Simulation summary

Crystal & Symmetry & Theory & Density of states within about 0.4 eV of the Fermi level [states/eV per atom] \\
\hline
Mo2NiAl5 & P4/mmm & r²SCAN & 0.634 \\